{"compound": "tetragonal Ta5Mn4Rh", "space_group": "P4/mmm", "method": "DFT-PBEsol", "volume [Å³ per atom]": 14}